Calculated properties

r2SCAN gives the coincidence interface of Al(111) with Ti-terminated TiN(111) (matched at 13:12 surface cells, rotated by 16.1°, TiN strained by -1.7% and -1.7%) (remark: an idealized interface) a lowest formation energy of an interfacial Al vacancy (against bulk Al) of 0.66 eV and a lowest formation energy of an interfacial Al interstitial (against bulk Al) of 1.68 eV.